DFT results

Formula & Case & Method & Remark & Result \\
\hline
methylated amorphous SiO2 (a model of SiOCH), with 2.8 Si-CH3 and 1.4 OH per nm² & tris(acetylacetonato)iridium adsorbed on a full inhibitor layer of (dimethylamino)trimethylsilane (bound by SiMe3(NMe2) + H* → SiC3H9* + C2H7N; 0.7 per nm²), 1.45 nm² cell & transition-state theory on r2SCAN+rVV10 & not checked against measurements; crowded by its periodic images; one patch of a glass that a learned potential made; the slab may have a lower form; with estimated vibrations & molecular desorption activation energy from the local Arrhenius slope at 250 °C 0.87 eV; log10 of the frequency factor for molecular desorption in s⁻¹ at 250 °C 18.9; log10 of the first-order rate constant for molecular desorption in s⁻¹ at 150 °C 8.5; log10 of the first-order rate constant for molecular desorption in s⁻¹ at 250 °C 10.5; log10 of the first-order rate constant for molecular desorption in s⁻¹ at 350 °C 11.8 \\
clean tungsten (110) surface & (cyclopentadienyl)trimethoxohafnium adsorbed on a full inhibitor layer of aniline (bound by aniline → C6H6N* + ½ H2; 2.0 per nm²), less one molecule per cell,, 1.48 nm² supercell & transition-state theory on optB88-vdW//r2SCAN+rVV10 & not checked against measurements; with estimated vibrations & molecular desorption activation energy from the local Arrhenius slope at 250 °C 2.83 eV; log10 of the first-order rate constant for molecular desorption in s⁻¹ at 150 °C -9.4; log10 of the first-order rate constant for molecular desorption in s⁻¹ at 250 °C -2.9; log10 of the first-order rate constant for molecular desorption in s⁻¹ at 350 °C 1.5 \\
non-crystalline HfO$_2$ with 6.7 surface OH groups per square nanometer & trimethoxy(phenyl)silane adsorbed, 1.19 nm² supercell & transition-state theory on HSE06-D3(BJ)//r2SCAN+rVV10 & not checked against measurements; includes a surface proton's move; one patch of a glass that a learned potential made & molecular desorption activation energy from the local Arrhenius slope at 250 °C 1.78 eV; log10 of the first-order rate constant for molecular desorption in s⁻¹ at 150 °C 0.5; log10 of the first-order rate constant for molecular desorption in s⁻¹ at 250 °C 4.6; log10 of the first-order rate constant for molecular desorption in s⁻¹ at 350 °C 7.3; log10 of the first-order rate constant for molecular desorption in s⁻¹ at 450 °C 9.3 \\
bare Mo(110) & MoCl5 adsorbed on a full inhibitor layer of bis(dimethylamino)dimethylsilane (bound by SiMe2(NMe2)2 → SiC6H17N2* + ½ H2; 2.0 per nm²), 1.54 nm² cell & transition-state theory on r2SCAN+rVV10 & not checked against measurements; the adsorbed precursor is ionized, so this holds only at about one per cell; with estimated vibrations & molecular desorption activation energy from the local Arrhenius slope at 400 °C 2.64 eV; log10 of the frequency factor for molecular desorption in s⁻¹ at 400 °C 16.8; log10 of the first-order rate constant for molecular desorption in s⁻¹ at 250 °C -8.6; log10 of the first-order rate constant for molecular desorption in s⁻¹ at 400 °C -2.9; log10 of the first-order rate constant for molecular desorption in s⁻¹ at 550 °C 0.7 \\
β-Si$_3$N$_4$(0001) surface terminated with 6.0 OH nm⁻² and 6.0 NH nm⁻² & dimethylbis(methylcyclopentadienyl)hafnium adsorbed, 1.50 nm² supercell & transition-state theory on HSE06-D3(BJ)//r2SCAN+rVV10 & not checked against measurements; the slab has a lower form & molecular desorption activation energy from the local Arrhenius slope at 250 °C 0.73 eV; log10 of the first-order rate constant for molecular desorption in s⁻¹ at 150 °C 9.2; log10 of the first-order rate constant for molecular desorption in s⁻¹ at 250 °C 10.9; log10 of the first-order rate constant for molecular desorption in s⁻¹ at 350 °C 12.0; log10 of the first-order rate constant for molecular desorption in s⁻¹ at 450 °C 12.8 \\
clean ruthenium (0001) surface & tetrakis(ethylmethylamido)hafnium adsorbed on a full inhibitor layer of bis(dimethylamino)dimethylsilane (bound by SiMe2(NMe2)2 → SiC6H17N2* + ½ H2; 1.9 per nm²), less one molecule per cell,, 1.57 nm² supercell & transition-state theory on r2SCAN+rVV10 & not checked against measurements; with estimated vibrations & molecular desorption activation energy from the local Arrhenius slope at 250 °C 1.31 eV; log10 of the frequency factor for molecular desorption in s⁻¹ at 250 °C 20.4; log10 of the first-order rate constant for molecular desorption in s⁻¹ at 150 °C 4.8; log10 of the first-order rate constant for molecular desorption in s⁻¹ at 250 °C 7.8; log10 of the first-order rate constant for molecular desorption in s⁻¹ at 350 °C 9.8 \\
hydroxylated monoclinic ZrO$_2$ ($\bar{1}$11) surface with a bridging OH density of 4.5 nm⁻² & bis(ethylcyclopentadienyl)ruthenium adsorbed on a full inhibitor layer of butylphosphonic acid (bound by BuPO3H2 + OH* → PC4H10O3* + H2O; 4.5 per nm²), 1.33 nm² supercell & transition-state theory on ωB97M-V//r2SCAN+rVV10 & not checked against measurements; the reference layer relaxed to a lower form; with estimated vibrations & molecular desorption activation energy from the local Arrhenius slope at 250 °C 0.86 eV; log10 of the first-order rate constant for molecular desorption in s⁻¹ at 150 °C 7.9; log10 of the first-order rate constant for molecular desorption in s⁻¹ at 250 °C 9.9; log10 of the first-order rate constant for molecular desorption in s⁻¹ at 350 °C 11.2 \\
amorphous Al2O3 with 7.2 OH per nm² & MoCl5 adsorbed on a full inhibitor layer of (dimethylamino)trimethylsilane (bound by SiMe3(NMe2) + H* → SiC3H9* + C2H7N; 2.7 per nm²), 1.11 nm² cell & transition-state theory on HSE06-D3(BJ)//r2SCAN+rVV10 & not checked against measurements; one patch of a glass that a learned potential made; the slab has a lower form; with estimated vibrations & molecular desorption activation energy from the local Arrhenius slope at 400 °C 0.69 eV; log10 of the first-order rate constant for molecular desorption in s⁻¹ at 250 °C 9.9; log10 of the first-order rate constant for molecular desorption in s⁻¹ at 400 °C 11.4; log10 of the first-order rate constant for molecular desorption in s⁻¹ at 550 °C 12.3 \\
bare TiN(100) surface & HfCl4 adsorbed, 1.16 nm² supercell & transition-state theory on rev-vdW-DF2//r2SCAN+rVV10 & not checked against measurements & molecular desorption activation energy from the local Arrhenius slope at 250 °C 3.08 eV; log10 of the first-order rate constant for molecular desorption in s⁻¹ at 150 °C -18.4; log10 of the first-order rate constant for molecular desorption in s⁻¹ at 250 °C -11.3; log10 of the first-order rate constant for molecular desorption in s⁻¹ at 350 °C -6.6; log10 of the first-order rate constant for molecular desorption in s⁻¹ at 450 °C -3.2 \\
non-crystalline Ta$_2$O$_5$ with 4.7 surface OH groups per square nanometer & (benzene)(1,3-cyclohexadiene)ruthenium adsorbed, 1.27 nm² supercell & transition-state theory on rev-vdW-DF2//r2SCAN+rVV10 & not checked against measurements; one patch of a glass that a learned potential made; the slab has a lower form & molecular desorption activation energy from the local Arrhenius slope at 250 °C 0.94 eV; log10 of the first-order rate constant for molecular desorption in s⁻¹ at 150 °C 6.9; log10 of the first-order rate constant for molecular desorption in s⁻¹ at 250 °C 9.0; log10 of the first-order rate constant for molecular desorption in s⁻¹ at 350 °C 10.5; log10 of the first-order rate constant for molecular desorption in s⁻¹ at 450 °C 11.5 \\
bare Cu(111) & (cyclopentadienyl)tris(dimethylamido)hafnium adsorbed on a full inhibitor layer of hexafluoroacetylacetone (enol) (bound by Hhfac → C5HO2F6* + ½ H2; 2.7 per nm²), less one molecule per cell,, 1.48 nm² cell & transition-state theory on r2SCAN+rVV10 & not checked against measurements; the inhibitors move aside, over an unknown barrier; with estimated vibrations & molecular desorption activation energy from the local Arrhenius slope at 250 °C 1.13 eV; log10 of the frequency factor for molecular desorption in s⁻¹ at 250 °C 19.1; log10 of the first-order rate constant for molecular desorption in s⁻¹ at 150 °C 5.6; log10 of the first-order rate constant for molecular desorption in s⁻¹ at 250 °C 8.2; log10 of the first-order rate constant for molecular desorption in s⁻¹ at 350 °C 10.0 \\
non-crystalline TiO$_2$ with 4.1 surface OH groups per square nanometer & bis(ethylcyclopentadienyl)ruthenium adsorbed on a full inhibitor layer of (dimethylamino)trimethylsilane (bound by SiMe3(NMe2) + H* → SiC3H9* + C2H7N; 3.4 per nm²), 1.46 nm² supercell & transition-state theory on optB88-vdW//r2SCAN+rVV10 & not checked against measurements; one patch of a glass that a learned potential made; with estimated vibrations & molecular desorption activation energy from the local Arrhenius slope at 250 °C 0.86 eV; log10 of the first-order rate constant for molecular desorption in s⁻¹ at 150 °C 8.0; log10 of the first-order rate constant for molecular desorption in s⁻¹ at 250 °C 10.0; log10 of the first-order rate constant for molecular desorption in s⁻¹ at 350 °C 11.3 \\
disordered RuO2 layer on Ru(0001), with 3.8 OH per nm² (a model of ruthenium's native oxide) & HfCl4 adsorbed on a full inhibitor layer of (dimethylamino)trimethylsilane (bound by SiMe3(NMe2) + H* → SiC3H9* + C2H7N; 2.5 per nm²), less one molecule per cell,, 1.57 nm² cell & transition-state theory on r2SCAN+rVV10 & not checked against measurements; one patch of a glass that a learned potential made; with estimated vibrations & molecular desorption activation energy from the local Arrhenius slope at 250 °C 2.40 eV; log10 of the frequency factor for molecular desorption in s⁻¹ at 250 °C 18.7; log10 of the first-order rate constant for molecular desorption in s⁻¹ at 150 °C -9.9; log10 of the first-order rate constant for molecular desorption in s⁻¹ at 250 °C -4.4; log10 of the first-order rate constant for molecular desorption in s⁻¹ at 350 °C -0.7 \\
amorphous WO$_3$ with 4.1 OH/nm² (model of the native oxide on W) & bis(ethylcyclopentadienyl)ruthenium adsorbed on a full inhibitor layer of (dimethylamino)trimethylsilane (bound by SiMe3(NMe2) + H* → SiC3H9* + C2H7N; 2.7 per nm²), 1.46 nm² supercell & transition-state theory on HSE06-D3(BJ)//r2SCAN+rVV10 & not checked against measurements; one patch of a glass that a learned potential made; with estimated vibrations & molecular desorption activation energy from the local Arrhenius slope at 250 °C 0.64 eV; log10 of the first-order rate constant for molecular desorption in s⁻¹ at 150 °C 10.6; log10 of the first-order rate constant for molecular desorption in s⁻¹ at 250 °C 12.1; log10 of the first-order rate constant for molecular desorption in s⁻¹ at 350 °C 13.1 \\